Computed values

[DFT-PBEsol] TaNbN in P31m: density of states within about 0.4 eV of the Fermi level = 0.398 states/eV per atom
[DFT-PBEsol] LiPd2Sn in Fm-3m, Co substituting for Pd, 1 in 16: density of states within about 0.4 eV of the Fermi level = 0.436 states/eV per atom, spin polarisation near the Fermi level = -3.18 %, net spin moment of the cell = 0.499 μB, largest spin moment on one atom = 0.520 μB